First-principles data

AuIn3SnSb (Pmm2)
functional: HISS
density of states within about 0.4 eV of the Fermi level: 0.419 states/eV per atom

SrZn₃Sb₃ (R3̄), Sb-site Ga (GaSb), 1 in 12
functional: DFT (PBEsol)
density of states within about 0.4 eV of the Fermi level: 0.290 states/eV per atom

MgCu₈In₃ (P3m1), In-site Si (SiIn) (next to 12 Cu, 3 In and 1 Mg), 1 in 9
functional: DFT (r2SCAN)
density of states within about 0.4 eV of the Fermi level: 0.224 states/eV per atom

RhCo2Al4 (R-3m), neutral Rh vacancy, 28-atom cell
functional: hybrid DFT (HSE06)
density of states within about 0.4 eV of the Fermi level: 0.468 states/eV per atom

FeMoO4 (F-43m), As substituting for O, 1 in 16
functional: rMS-RPBEl
density of states within about 0.4 eV of the Fermi level: 0.293 states/eV per atom
spin polarisation near the Fermi level: -93.70 %
net spin moment of the cell: 17 μB
largest spin moment on one atom: 3.656 μB

NbCoP (P31m), neutral P vacancy (9-fold site), 27-atom cell
functional: r2SCAN+rVV10
density of states within about 0.4 eV of the Fermi level: 0.645 states/eV per atom

Si₃C₄ (Imm2), C-site N (NC) (site 6 of 8), 12.5% N
functional: DFT (r2SCAN)
density of states within about 0.4 eV of the Fermi level: 0.045 states/eV per atom

Ru₃NiAl₄ (Pmmm)
functional: r2SCAN+SOC
density of states within about 0.4 eV of the Fermi level: 0.518 states/eV per atom